DFT results

Q: What does r²SCAN+rVV10 give for a single S adatom on Zn(0001)?
A: The closest Zn separation at the energetically most favourable adsorption site is 2.28 Å, the h_ad at the global-minimum site (zero at the clean surface's outermost atom) is 1.96 Å, the Bader charge at the lowest-energy site is -0.84 e, the absolute value of the Hirshfeld-projected spin moment on the adatom, most stable site is 0.00 μ_B and the energy in the hcp hollow less that in the fcc hollow is -0.076 eV.